Simulation summary

ordered PtSe1.5Te0.5 [P3m1], freestanding sheet, 3-layer stack | PBE+D3(BJ) (remark: doubtful) | work function 5.12 eV
CuCrSe2(11-20) surface [R3m], 7.3 Å thick | LDA | largest spin moment on one atom 2.966 μB